r2SCAN meta-GGA predicts that Pd7ZnAs2Te2 [C2/m] has a density of states within about 0.4 eV of the Fermi energy of 0.419 states/eV per atom.